Computed values

Task: estimate the r²SCAN result for Mo interfacial diffusion along the coincidence boundary between Ir(111) and 3C-SiC(111) terminated by Si (4:3 coincidence cell, rotation angle 30°, SiC strained by 1.9% and 1.9%) (remark: this method missed its lab check; an idealized interface).
Answer: relative stability of substitutional Mo (energy above the lowest-energy Mo state there) 0.00 eV and E(Mo_Ir + V_Ir pair) − E(most stable Mo state there) 1.14 eV